When InAl3BP5 [Cm, #8] is calculated with PBE (remark: doubtful: the cell and its end members may not have kept one structure), the energy relative to the composition-weighted average of In4BP5 and Al4BP5 in their Cm forms is 6.318 meV per atom.